First-principles data

Compound  System  Method  Remark  Eel(S = 1) − Eel(S = 2) [eV]
gaseous MnCp(CO)(OH2)  name: aqua(carbonyl)(cyclopentadienyl)manganese  r2SCAN-D4//ωB97X-D3(BJ)  a ground state's spin is unsure  -0.25